DFT results

- CrTiNbN3 (P-3m1), +1.2% uniaxial strain along [0001]: RPBE net spin moment 0.4 μB per atom
- CoPtNi (Imm2): DFT-r2SCAN net spin moment 1.0 μB per atom
- Bi2FeAlO6 (Pmm2), +2% biaxial strain in the (001) plane: DFT (LDA) (remark: not the ground state) net spin moment 0.5 μB per atom
- Li2MnFeO4 (P2), ε_[010] = +0.75%, uniaxial: DFT-PBEsol net spin moment 0.0 μB per atom
- Li2CoHfF8 (I-4): DFT-r2SCAN net spin moment 0.2 μB per atom
- CrN (I4/mmm), (001) biaxial strain, ε = -1.5%: DFT (LDA) net spin moment 0.0 μB per atom
- MnB2 (P6/mmm), 5 GPa: DFT-PBEsol net spin moment 0.0 μB per atom [measured: MnB2 (AlB2 type, P6/mmm) at ambient pressure: saturation moment per atom = 0.0633 μB]
- Ti3VO8 (Cmmm), (100) biaxial strain, ε = +1.2%: DFT-PBEsol net spin moment 0.1 μB per atom
- CeCu2Ge2 (I4/mmm): DFT (LDA) net spin moment 0.1 μB per atom
- Ba2La2MnO6 (I4/mmm), ε_[110] = -0.5%, uniaxial: PW91 net spin moment 0.4 μB per atom
- antiperovskite ZnCNi3, same cell size and shape as MgCNi3: LAK net spin moment 0.1 μB per atom
- BaCoSO (Cmcm), (100) biaxial strain, ε = -2%: PBEsol+U net spin moment 0.8 μB per atom
- CdMn2ZnTe4 (R3m), +1.6% uniaxial strain along [11-20]: PW91 net spin moment 1.2 μB per atom
- Cr2PI (Pmn21), ε_[001] = -1%, uniaxial: DFT (LDA) net spin moment 0.0 μB per atom
- RuIrCo (P3m1): AM05 net spin moment 0.0 μB per atom
- CdCl2-type NiCl2 (R-3m), (0001) biaxial strain, ε = -2%: PBE+D3(BJ) net spin moment 0.7 μB per atom